When PbAlF5 [P4] is calculated with r2SCAN, the average volume per atom is 14.0 Å³/atom.